Calculations on tetragonal strontium stannate (I4/mcm) with GGA-PBEsol (remark: doubtful) yield a hole mass (harmonic mean over directions) of 1.910 m_e.

With SevenNet-l3i5 (machine-learned potential), we obtain for AlGaN2 (Cm) (Cm order with 56% unlike pairs) a formation energy of -1.0 eV/atom.

With MACE-MPA-0 (machine-learned potential), we obtain for TiHfPb2O6 (I4mm) a lowest optical phonon at the zone centre (negative if imaginary) of -46.34 cm⁻¹.

Calculations on ZrAl2SrO6 (P4/mmm) with GGA-PBEsol yield a calculated band gap of 1.7 eV.

With revPBE, we obtain for NbMnLiO4 (Imma) (remark: not the ground state) a density of states within about 0.4 eV of the Fermi level of 0.168 states/eV per atom, a spin polarisation near the Fermi level of 41.15 % and a largest spin moment on one atom of 4.455 μB.

With EAM (force field), we obtain for Mo3W (Cmmm) (-4.5% uniaxial strain along [010]) a volume of 15 Å³/atom.

With GGA-PBEsol, we obtain for WZrHfC (P-6m2) (on the lattice of HfTiWC) a density of states within about 0.2 eV of the Fermi level of 0.819 states/eV per atom.

With MACE-MPA-0 (machine-learned potential), we obtain for AlGaO3 (R3m) (+1% biaxial strain in the (0001) plane) an energy relative to the unstrained cell of 2.832 meV/atom and a mean in-plane stress, positive in tension of 4.454 GPa.